With TASK, we obtain for C on N's site with added H near the interface of Al2O3 on GaN(0001) (d = 1.5 Å into GaN, interface 1: Ga-polar GaN(0001)/Al2O3) (remark: one site in one model; shallow levels aren't counted; its depth differs with its charge) a lowest-energy charge state with the Fermi level at the GaN valence band edge of 1 e and a stable charge q at the GaN conduction-band edge Fermi level position of 0.00 e.
With HISS, we obtain for a V_N–F pair near the SiO2/GaN heterointerface on the polar faces (d = 5.9 Å into GaN, interface 2: N-polar GaN(000-1)/SiO2) (remark: one site in one model; shallow levels aren't counted) a lowest-energy charge state with the Fermi level at the GaN valence band edge of 2 e and a stable charge q at the GaN conduction-band edge Fermi level position of 0.00 e.
Calculations on H_i near the HfO2/GaN(0001) interface (N-face (000-1) GaN against HfO2, interface 2, 5.1 Å into the GaN, neighbours 1 N (charge +1) or 3 Ga (charge -1)) with TASK (remark: one site in one model; shallow levels aren't counted) yield a lowest-energy charge state with the Fermi level at the GaN valence band edge of 1 e and a stable charge q at the GaN conduction-band edge Fermi level position of -1 e.